r2SCAN on HSE06 geometries run on α-quartz SiO2, interstitial lithium, charge 0, spin 1/2, about C1 symmetry, nucleus: O with 2 Si at 1.62 to 1.71 Å, 1.71 Å from the atom with the most spin (remark: this charge is never the stable one; its structure isn't quite that of the measured centre) finished: eQV_zz/h at the ¹⁷O nucleus = -3.65 MHz, Voronoi spin population of the atom = 0.143 electrons